Calculated properties

Tc on Si's site in beta-Si3N4 (P63/m) (net spin 1 μB at charge +2 and 2 μB at charge +1) was studied in HISS (remark: such values missed their lab check), where its 0 K emission peak width (FWHM) for capture of a CBM electron by the +2 charge state equals 0.55 eV. Within HISS, As on Si's site next to a vacancy of Si in 4H-SiC (P63mc) (on the hexagonal site of Si and the quasi-cubic site of Si, net spin 1 μB at charge -2 and 0 μB at charge -3, in a metastable form at charge -2) (remark: such values missed their lab check) is found to have a full width at half maximum of the emission band at 0 K for hole capture at charge -3 of 0.45 eV. Within r2SCAN, Pt on Zr's site in monoclinic ZrO2 (P21/c) (net spin 1 μB at charge -1 and 0 μB at charge -2, in a metastable form at charge -2) (remark: one charge is never the lowest (negative U); the host also self-traps holes; such values missed their lab check) is found to have a full width at half maximum of the emission band at 0 K for hole capture at charge -2 of 0.52 eV. Within HSE06, gallium-site aluminum next to a vacancy on the gallium sublattice (Al_Ga–V_Ga) in hexagonal GaN (total magnetization (μB): 3 for q = 0, 2 for q = -1) (remark: the spin is unsure; such values missed their lab check) is found to have a 0 K emission peak width (FWHM) for capture of a CBM electron by the 0 charge state of 0.30 eV and a full width at half maximum of the emission band at 0 K for hole capture at charge -1 of 0.35 eV. B on Ge's site next to a vacancy of Ge in diamond-cubic Ge (Fd-3m) (net spin 0 μB at charge -1 and 1 μB at charge -2) was studied in HSE06 (remark: the spin is unsure; the pair isn't bound at some charges; depends on the cell's size; such values missed their lab check), where its 0 K emission peak width (FWHM) for capture of a CBM electron by the -1 charge state equals 0.08 eV and its full width at half maximum of the emission band at 0 K for hole capture at charge -2 equals 0.04 eV. Nitrogen-site phosphorus (P_N) in wurtzite AlN (#186) (total magnetization (μB): 1 for q = +1, 0 for q = 0) was studied in DD-r2SCAN (remark: such values missed their lab check), where its 0 K emission peak width (FWHM) for capture of a CBM electron by the +1 charge state equals 0.57 eV and its full width at half maximum of the emission band at 0 K for hole capture at charge 0 equals 0.49 eV. Substitutional boron next to substitutional platinum (B_Si–Pt_Si) in diamond cubic Si (#227) (total magnetization (μB): 0 for q = +1, 1 for q = 0) was studied in DD-r2SCAN (remark: such values missed their lab check), where its 0 K emission peak width (FWHM) for capture of a CBM electron by the +1 charge state equals 0.10 eV and its full width at half maximum of the emission band at 0 K for hole capture at charge 0 equals 0.08 eV.